Calculations on Pb2CdSnTe4 in Cccm with AM05 (remark: doubtful: it includes the strain energy of another functional's geometry) yield an energy relative to the I4/mmm order of -12.45 meV/atom.
With PET-OMat-S (machine-learned potential), we obtain for Sc$_{6}$CoNi in Cmmm an energy relative to the I4/mmm order of -1.850 meV/atom.
With PBEsol+D3(BJ), we obtain for Ba$_{4}$SbTe$_{2}$I in F222 (remark: doubtful: it includes the strain energy of another functional's geometry) an energy relative to the I4/mmm order of 16.90 meV/atom.
With MACE-MPA-0 (machine-learned potential), we obtain for V$_{6}$WPd in Cmmm an energy relative to the I4/mmm order of -12.39 meV/atom.
Calculations on InAl$_{3}$As$_{4}$ in P2/c with HSE06 (remark: doubtful: it includes the strain energy of another functional's geometry) yield an energy relative to the I4/mmm order of -19.25 meV/atom.
With BEEF-vdW, we obtain for Mn$_{3}$Co$_{4}$Ge in P4/mmm (remark: doubtful: it includes the strain energy of another functional's geometry) an energy relative to the I4/mmm order of 30.34 meV/atom.
Calculations on VCo4Ga3 in Cmmm (Cmmm order with 33% unlike pairs) with r2SCAN+rVV10 (remark: doubtful: it includes the strain energy of another functional's geometry) yield an energy relative to the I4/mmm order of 30.31 meV/atom.
With optPBE-vdW, we obtain for Ta$_{6}$VFe in Cmmm (remark: doubtful: it includes the strain energy of another functional's geometry) an energy relative to the I4/mmm order of -10.56 meV/atom.
Calculations on Ir$_{3}$CuZn$_{4}$ in Cmcm with optB88-vdW (remark: doubtful: it includes the strain energy of another functional's geometry) yield an energy relative to the I4/mmm order of -10.74 meV/atom.
Calculations on Sc$_{2}$TiN$_{3}$ in Cmcm with HSE12s (remark: doubtful: it includes the strain energy of another functional's geometry) yield an energy relative to the I4/mmm order of 1.508 meV/atom.
With HISS, we obtain for TiNbRh$_{6}$In$_{4}$ in Pmmm (remark: doubtful: it includes the strain energy of another functional's geometry) an energy relative to the I4/mmm order of 5.300 meV/atom.
With LDA, we obtain for La$_{4}$Bi$_{3}$Te in P2/c (remark: doubtful: it includes the strain energy of another functional's geometry) an energy relative to the I4/mmm order of 1.666 meV/atom.
Calculations on Ir$_{2}$Ni in Cmmm with r²SCAN (remark: doubtful: it includes the strain energy of another functional's geometry) yield an energy relative to the I4/mmm order of 22.25 meV/atom.
With BEEF-vdW, we obtain for Ti6MnCo in Pmmm (remark: doubtful: it includes the strain energy of another functional's geometry) an energy relative to the I4/mmm order of -5.437 meV/atom.
Calculations on NbW$_{2}$Al in P4/mmm (P4/mmm order with 33% unlike pairs) with PET-OMat-S (machine-learned potential) yield an energy relative to the I4/mmm order of -88.89 meV/atom.
Calculations on In$_{2}$AlSb$_{3}$ in Cmcm with PBEsol yield an energy relative to the I4/mmm order of -18.94 meV/atom.
Calculations on Y$_{10}$CdAg in Pmmm with PET-MAD-S 1.6 (machine-learned potential) yield an energy relative to the I4/mmm order of 0.162 meV/atom.
With HSEsol, we obtain for Sc4BiSe3 in P2/c (remark: doubtful: it includes the strain energy of another functional's geometry) an energy relative to the I4/mmm order of -27.74 meV/atom.
Calculations on FeIr$_{2}$Al$_{4}$ in P4/mmm with WC (remark: doubtful: it includes the strain energy of another functional's geometry) yield an energy relative to the I4/mmm order of -16.91 meV/atom.
Calculations on Ti$_{6}$RhCu in Cmmm with PET-OMat-S (machine-learned potential) yield an energy relative to the I4/mmm order of 5.177 meV/atom.
Calculations on Zr$_{6}$MnAu in Cmmm with WC (remark: doubtful: it includes the strain energy of another functional's geometry) yield an energy relative to the I4/mmm order of -48.26 meV/atom.
Calculations on Fe$_{5}$CoRh$_{2}$ in P4$_{2}$/mmc with vdW-DF2 (remark: doubtful: it includes the strain energy of another functional's geometry) yield an energy relative to the I4/mmm order of -10.77 meV/atom.
With vdW-DF-C09, we obtain for Sc4CSeS2 in Cmme (remark: doubtful: it includes the strain energy of another functional's geometry) an energy relative to the I4/mmm order of 17.08 meV/atom.
With N12, we obtain for CoNiAu$_{2}$Sn$_{8}$ in Cmmm (remark: doubtful: it includes the strain energy of another functional's geometry) an energy relative to the I4/mmm order of -1.194 meV/atom.
Calculations on TiRu$_{4}$Al$_{3}$ in Cmmm with BEEF-vdW (remark: doubtful: it includes the strain energy of another functional's geometry) yield an energy relative to the I4/mmm order of 2.614 meV/atom.
With PET-OMat-S (machine-learned potential), we obtain for Y$_{6}$Au$_{4}$AlGa in Cmmm an energy relative to the I4/mmm order of -1.850 meV/atom.
With OFR2, we obtain for SnCd3Se4 in P2/c (remark: doubtful: it includes the strain energy of another functional's geometry) an energy relative to the I4/mmm order of -10.79 meV/atom.
Calculations on NbW5Mo2 in P42/mmc with HSE06 (remark: doubtful: it includes the strain energy of another functional's geometry) yield an energy relative to the I4/mmm order of -0.068 meV/atom.
With LDA, we obtain for Mg$_{4}$Pd$_{3}$Cu in Cmcm (remark: doubtful: it includes the strain energy of another functional's geometry) an energy relative to the I4/mmm order of 0.263 meV/atom.
Calculations on Au2Cu in Fmmm (I4mm order) with LAK (remark: doubtful: it includes the strain energy of another functional's geometry) yield an energy relative to the I4/mmm order of -0.243 meV/atom.
Calculations on Li$_{3}$UO$_{4}$ in P2/c with PBEsol+U (remark: doubtful: it includes the strain energy of another functional's geometry) yield an energy relative to the I4/mmm order of 55.41 meV/atom.
With HISS+SOC, we obtain for Sc$_{4}$SiSe$_{2}$S in Cmmm (remark: doubtful: it includes the strain energy of another functional's geometry) an energy relative to the I4/mmm order of 18.86 meV/atom.